[PBE] YInN₂ in I4₁/amd, tetragonal: calculated Eg (direct) = 1.489 eV